crystal  symmetry  functional  remark  result
orthorhombic Na4Mg2SeS3  No. 42  PBEsol+D3(BJ)  doubtful  hole effective mass mh* harmonically averaged over directions 2.574 m_0
monoclinic HfZrVTiO8  No. 6  DFT (PBE)  doubtful: the gap is so narrow that the bands may be inverted  hole effective mass mh* harmonically averaged over directions 4.745 m_0
triclinic GeSiS3O  No. 1  r2SCAN meta-GGA  -  hole effective mass mh* harmonically averaged over directions 1.406 m_0; E_mix (ref. GeSiO4 and GeSiS4, both I-4) 53.01 meV/atom
orthorhombic ordered W0.5Mo0.5O3  No. 31  rev-vdW-DF2  -  hole effective mass mh* harmonically averaged over directions 1.815 m_0